DFT results

amorphous InGaZnO4 of low density (5.24 g/cm³), Ga atom (bonded to 4 O; 3.91 Å from the defect) at an O vacancy (charge +2; the missing O was bonded to 1 Ga and 2 Zn; nearest metals Zn at 2.1 Å, Zn at 3.1 Å, Zn at 3.3 Å, Zn at 3.4 Å and In at 3.4 Å) by HSE06 on r²SCAN geometries (remark: such values missed their lab check; a learned potential made the glass; includes a lasting rearrangement of the glass) => ⁷¹Ga C_Q 24.9 MHz